First-principles data

formula & symmetry & case & theory & remark & result & experimental value \\
\hline
Hf4CuZn & P4/mmm & - & DFT-r2SCAN & - & a-axis lattice constant 3.176 angstrom; lattice parameter c 11.27 angstrom & - \\
InAl3P2As2 & Cm & (010) surface, 4.0 Å film & DFT-r2SCAN & - & ionization potential (IP) 6.0 eV & - \\
Co2Pt3Ni4 & C2/m & - & PET-OMat-S (machine-learned potential) & - & softest optical mode frequency at q = 0 (negative if unstable) 103.4 cm^-1 & - \\
NbNiSn & P6_3/mmc & neutral vacancy on the Ni sublattice, 36-atom supercell, referenced to the pure elements & DFT-HSE06 & doubtful: it includes the strain energy of another functional's geometry & defect formation energy 1.0 eV & - \\
Y4RuIr2 & R-3m & - & OFR2 & doubtful: it includes the strain energy of another functional's geometry & formation energy -0.7 eV atom⁻¹ & - \\
Sr2Ta2O7 (strontium pyrotantalate) & C2/m & (110) face, d_slab = 5.6 Å & DFT-r2SCAN & - & calculated bandgap energy 4.4 eV & bulk Sr2Ta2O7 (Cmcm): band gap 4.5 eV \\
hcp elemental iron & P6_3/mmc & Ga substitutional, site fraction 1/36 & SevenNet-l3i5 (machine-learned potential) & doubtful: it relaxed to a cell whose proportions differ from the given one's by over 8% & ΔE_sub -0.8 eV & - \\
CrPd2Au6(010) & C2/m & d_slab = 6.0 Å & DFT-r2SCAN & not the ground state & average nearest-neighbor distance ⟨dNN⟩ 2.774 angstrom; film thickness t from the outermost nuclear positions 4.074 angstrom; minimum interatomic distance 2.665 angstrom & - \\
CsPb2Cl5(100) & Immm & d_slab = 10.8 Å & PET-OMAD-S+D3(BJ) (machine-learned potential) & - & specific surface energy 0.4 J/m2 & - \\
V3Sn5Ge & C2 & - & DFT-PBEsol & - & formation energy 0.0 eV atom⁻¹ & - \\
In4P3As & I2_12_12_1 & - & GFN1-xTB (tight binding) & - & compression modulus 63 GPa & - \\
MgTiRh4Zn2 & P4/mmm & neutral Zn vacancy (site 2 of 2), 32-atom cell & DFT-PBEsol & - & N(E) within ~0.4 eV of EF 0.511 states/eV per atom & - \\
YB & Cmcm & neutral vacancy on the B sublattice, supercell size: 36 atoms & DFT-HSE06 & - & N(E) within ~0.4 eV of EF 0.513 states/eV per atom & - \\
V2RuIrRh8 & C2/m & - & DFT-PBEsol & - & compression modulus 295 GPa & - \\
NiSnSb2(11-20) & P3m1 & d_slab = 6.1 Å & mBEEF & - & work function Φ 4.7 eV & - \\
HfTeHI & R3m & - & MACE-MPA-0+D3(BJ) (machine-learned potential) & - & average volume per atom 22 Å3/atom & - \\